Calculated properties

TiTaNb in I4mm; DFT (PBEsol); lowest optical phonon at the zone centre (negative if imaginary) 147.1 cm⁻¹
zircon-type EuCrO4; HISS; largest spin moment on one atom 5.969 μB
Ca2Ru3O8 in P1, vanadium substituting for Ru (site 2 of 3), 1 in 6; r2SCAN meta-GGA; lattice constant a 4.986 Å; lattice constant b 6.049 Å; lattice constant c 6.355 Å; mean distance from the doped site to its 6 nearest neighbours 1.945 Å; change in volume per atom -1.488 %
quartz (silica) in P3_221, (0001) face, 5.5 Å film; r2SCAN meta-GGA; ionization potential 8.60 eV [measured: SiO2 (amorphous): ionisation energy 9.4 eV]
TiSiC2 in Pmc21, Hf substituting for Ti, 1 in 8; r2SCAN+rVV10; substitution energy 0.05 eV
(001)-oriented Ca3CrN3 surface in Cmcm, 12.5 Å film; DFT-LDA; theoretical band gap 0.00 eV
SrReF6 in Fm-3m, (110) surface, 9.2 Å film; r2SCAN meta-GGA; surface energy 0.57 J/m²
(11-20)-oriented Ti4InSiC2 surface in P-6m2, 4.6 Å film; DFT (PBEsol); work function 3.64 eV